At the rev-vdW-DF2 level, Al(CH3)3 adsorbed on the Mo(110) surface with 2.3 preadsorbed Cp ligands per nm² (A = 1.75 nm²) (remark: an adsorbed state may be short-lived; it may split as it lands) shows a shortest bond from adsorbate Al to surface Mo of 2.78 Å, a shortest bond from adsorbate C to surface Mo of 2.42 Å, a shortest bond from adsorbate H to surface Mo of 2.15 Å and a longest Al-C bond length within the adsorbate of 2.10 Å.